Computed values

Mg2Ga2O5 (space group P63/mmc) by HSE06+BSE -> reflectivity at 589 nm 10.60 %, refractive index n (λ = 589 nm) 1.966